Simulation summary

[LDA] monoclinic TaNbCN (Pm), ε_[100] = -1.5%, uniaxial: DOS within ~0.2 eV of E_F = 0.607 states/eV per atom
[LDA] tetragonal PtZnSeTe (P4/mmm), ε_[110] = +2.4%, uniaxial: DOS within ~0.2 eV of E_F = 0.368 states/eV per atom, average Fermi velocity = 9.253 10⁵ m/s